DFT results

Calculations on Re3CO (space group No. 164) with DFT (r2SCAN) yield a calculated electronic band gap of 0.0 eV.
With r²SCAN+rVV10, we obtain for cristobalite-like germanium diselenide (space group No. 122) a lattice thermal conductivity along the a axis at 300 K from the Boltzmann transport equation with r2SCAN of 3.02 W/(m·K), a κ_L along b at 300 K (r2SCAN, phonon BTE) of 3.02 W/(m·K), a phonon thermal conductivity along the c axis at 300 K from r2SCAN Boltzmann transport calculations of 4.75 W/(m·K), a phonon mean-free-path at a normalised accumulated thermal conductivity of 0.5 at 300 K (Peierls–Boltzmann equation, r²SCAN) of 27.5 nm, an average lattice thermal conductivity κ_L at 300 K without isotope scattering (Boltzmann transport equation, r2SCAN) of 3.72 W/(m·K) and a four-phonon scattering fraction for heat-carrying modes at 300 K from the Boltzmann transport equation with r2SCAN of 12.0 %.
With DFT (r2SCAN), we obtain for Mn2Si13C11N4 (space group No. 36) a mass density of 3.52 g/cm^3, a ΔE vs. competing phases of 38 meV atom⁻¹ and a cohesive energy E_c of 6.15 eV/atom.
With r²SCAN+U, we obtain for K5Ni2O4F (space group No. 139) a bulk elastic modulus of 34 GPa.